Rb3AuSn4 [Pmmn], substitutional Ni on the Au site (Ni_Au), 1-in-4 replacement / DSH / M_tot per cell: 1 Bohr magnetons / largest local magnetic moment (spin contribution): 1.000 Bohr magnetons
Cs6Na2Pb7Sb [P1], short dopant–dopant distance / rVV10 (remark: doubtful: it includes the strain energy of another functional's geometry) / pairwise interaction energy ΔE_int (positive = repulsive): -0.037 eV
Zr2Co2Cu [P4/mbm], (100) surface plane, 13.2 Å thin film / HSE06 hybrid DFT / computed bandgap energy: 0.00 eV
V2W [Fd-3m], substitutional Fe on the W site (Fe_W), dopant: Fe, 25% / HSE06 hybrid DFT / near-Fermi-level density of states (DOS, window half-width ≈ 0.4 eV): 0.439 states/eV per atom / spin polarisation in the vicinity of the Fermi level: 38.42 % / M_tot per cell: 3.967 Bohr magnetons / largest local magnetic moment (spin contribution): 3.558 Bohr magnetons
TaRh, thin film exposing the (001) face, thickness ≈ 11 Å, indexed as {0001} in the underlying hexagonal cell / mBEEF / near-Fermi-level density of states (DOS, window half-width ≈ 0.2 eV): 0.813 states/eV per atom
MgWRh2 [P4/mmm] / DFT-LDA (remark: without LO-TO splitting) / highest Γ-point phonon frequency: 301 cm⁻¹
NpAs2 (neptunium diarsenide) [P4/nmm], (100) surface plane, 9.8 Å thin film / HSE06 hybrid DFT / computed bandgap energy: 0.00 eV
WPtNi2 [I-4m2], neutral Ni-on-Pt antisite, 36-atom cell, from the pure elements / HSE06 hybrid DFT (remark: doubtful: it includes the strain energy of another functional's geometry) / energy of formation: 1.03 eV
Ni2Ge3O8 [C2/m], (110) surface plane, 4.9 Å thin film / vdW-DF2 / net magnetic moment μ: 0.31 μ_B/atom
SrCa2O3 [P-3m1] / rigid-ion Morse (force field) / lowest optical phonon frequency at Γ (imaginary shown as negative): 133.9 cm⁻¹
Mg3Cd5Se8 [Pm], neutral Se-site vacancy (V_Se) (site 2 of 6), 32 atoms per supercell, pure elements as reference / DFT (PBEsol) / energy of formation: 2.75 eV
Ta2VN3 [R32] / r2SCAN meta-GGA / near-Fermi-level density of states (DOS, window half-width ≈ 0.4 eV): 0.074 states/eV per atom / G_VRH: 250.4 GPa / modulus of elasticity (Hill average): 607.9 GPa / excess enthalpy over a mechanical mixture of P-6m2 TaN and P-6m2 VN: 16.14 meV per atom / Hill-averaged Poisson ratio: 0.214 / longitudinal sound speed in the polycrystalline material: 7.425 km/s
Co4PtAl5 [P4/mmm], neutral Al-site vacancy (V_Al) (site 1 of 3), 40-atom supercell / r2SCAN meta-GGA / mean radial shift ⟨Δr⟩ of the defect's first neighbours (negative if inward): -0.042 Å / maximum change in position of a host atom: 0.083 Å
SrCo2Ga9 [P6/mmm], Pd substituting for Co, 1 in 4 / HSE06 hybrid DFT / near-Fermi-level density of states (DOS, window half-width ≈ 0.4 eV): 0.197 states/eV per atom
FeCoPt2 [I4/mmm], neutral Co-on-Fe antisite, 32-atom cell, from the pure elements / DFT (PBEsol) / energy of formation: 0.42 eV
Sc3RhNi2SiGe2 [Amm2] / MS0 (remark: doubtful: it includes the strain energy of another functional's geometry) / excess enthalpy over a mechanical mixture of Amm2 Sc3RhNi2Ge3 and Amm2 Sc3RhNi2Si3: -11.46 meV per atom
Ba3SrS2H4 [Cm] / PET-MAD-S 1.6 (machine-learned potential) / G_VRH: 27.73 GPa / modulus of elasticity (Hill average): 67.27 GPa / maximum phonon frequency at Γ (simulation cell): 879.6 cm⁻¹ / excess enthalpy over a mechanical mixture of P-3m1 Ba2SH2 and P-3m1 Sr2SH2: 10.35 meV per atom / Hill-averaged Poisson ratio: 0.213 / longitudinal sound speed in the polycrystalline material: 4.438 km/s
InGa3Al2P6 [C2], (100) surface plane, 5.9 Å thin film / DFT (PBEsol) / surface formation energy: 0.97 J m-2
Ag8Al3 [C2/m], (001) surface plane, 10.1 Å thin film / rev-vdW-DF2 / near-Fermi-level density of states (DOS, window half-width ≈ 0.2 eV): 0.298 states/eV per atom
Y2Au3Ga4Al [C222], substitutional Zn on the Ga site (Zn_Ga) (site 3 of 3), 1-in-12 replacement / DFT (PBEsol) / near-Fermi-level density of states (DOS, window half-width ≈ 0.4 eV): 0.393 states/eV per atom
Hf2TiTaN [P4/mmm], neutral antisite Ti on the Ta sublattice (Ti_Ta), 30 atoms per supercell, pure elements as reference / DFT (PBEsol) / energy of formation: -0.16 eV
Sc4SbTe3 [Cmmm], neutral Sb-site vacancy (V_Sb), 32 atoms per supercell, pure elements as reference / HSE06 hybrid DFT (remark: doubtful: it includes the strain energy of another functional's geometry) / energy of formation: 2.53 eV
Sn4SeTe3 [Cmmm], neutral antisite Se on the Te sublattice (Se_Te) (site 2 of 2), 32-atom supercell / r2SCAN meta-GGA / mean radial shift ⟨Δr⟩ of the defect's first neighbours (negative if inward): -0.093 Å / maximum change in position of a host atom: 0.164 Å
MnRu3Ir2 [P2/m] / PET-OMat-S (machine-learned potential) / E_f: -0.01 eV atom⁻¹
Ni5AsTe2, nanosheet / MS-PBEl / work function Φ: 4.16 eV
NbSn2S6, nanosheet / DFT-LDA / work function Φ: 6.38 eV
Ba2GaSnAs [P-1], neutral Ba-site vacancy (V_Ba) (10-fold site), 30-atom supercell / r2SCAN meta-GGA (remark: doubtful: a label or description may not fit the structure that was computed) / computed energy gap between occupied and unoccupied states: 0.000 eV
double perovskite Sr2CuOsO6, (100) surface plane, 5.3 Å thin film / DFT-LDA / computed bandgap energy: 0.00 eV
V6CuAg3 [Amm2] / SOGGA (remark: doubtful: it includes the strain energy of another functional's geometry) / E_f: 0.14 eV atom⁻¹
TiIrO4 [Pmn21] / MACE-MPA-0 (machine-learned potential) / cell volume per atom: 10.9 Å³/atom
ScVAu4 [P4/mmm], neutral Sc vacancy, 24-atom cell / DFT (PBEsol) / near-Fermi-level density of states (DOS, window half-width ≈ 0.4 eV): 0.592 states/eV per atom / spin polarisation in the vicinity of the Fermi level: 25.58 % / M_tot per cell: 6.737 Bohr magnetons / largest local magnetic moment (spin contribution): 1.640 Bohr magnetons
HfTi2AlN [Cmcm], (110) surface plane, 11.9 Å thin film / r2SCAN meta-GGA / surface formation energy: 2.44 J m-2